{"formula": "MgO", "sg": "Fm-3m", "case": "Sb migration by the interstitial mechanism, path: the lowest for long-range travel, charge -1", "xc": "DFT-PBEsol", "remark": "not checked against measurements", "lowest principal component of the activation elastic dipole tensor, transition state minus the orientation average of the ground state (positive if the crystal expands) [eV]": -1.4, "intermediate principal value of the saddle-point elastic dipole tensor relative to the orientation-averaged ground state (positive = expansive) [eV]": 1.5, "largest principal value of the saddle-point elastic dipole tensor relative to the orientationally averaged ground-state dipole tensor (positive for lattice expansion) [eV]": 12.4}